[rev-vdW-DF2] GaAsS3 [#36]: mean atomic volume = 21.8 Å3/atom
[r2SCAN+rVV10] Mg2InSbTe2 [Pmn21]: mass per unit volume = 4.41 g cm⁻³, signed distance to the hull of all other phases (positive above) = 35 meV per atom, cohesive energy per atom = 3.06 eV atom⁻¹
[Boltzmann equation in r2SCAN, with O's mass set to 13] La3BiThO4Te [#99], temperature: 300, mass of: O, mass: 13.0: relative coherence contribution to the lattice thermal conductivity at 300 K (BTE, r2SCAN, one element's mass changed) = 2.45 %, four-phonon contribution to the total scattering rate of heat-carrying phonons at 300 K with one element's mass modified (BTE, r2SCAN) = 9.2 %, Λ50 at 300 K (phonon BTE, r2SCAN, mass of one element changed) = 23.0 nm, lattice thermal conductivity along the a axis at 300 K from the Boltzmann transport equation in r2SCAN with the atomic mass of one element changed = 8.09 W/m-K, r2SCAN lattice thermal conductivity κ_lat in the b direction at 300 K from the Boltzmann transport equation with one element's mass altered = 8.09 W/m-K, lattice thermal conductivity along the c axis at 300 K (BTE, r2SCAN, one element's mass modified) = 2.45 W/m-K
[PBEsol] CaYNi2H6 [Fm-3m]: E_f = -0.56 eV atom⁻¹
[r²SCAN] RbBaTiTaO6 [#194] (remark: without LO-TO splitting): top zone-centre optical mode = 842 1/cm
[HSE06] AuInO2 [#166]: E_f = -1.00 eV atom⁻¹
[r²SCAN] antiperovskite Sc3InN: K0 = 113 GPa
[r2SCAN+rVV10] Sc3Pd7Au2 [#123]: K0 = 168 GPa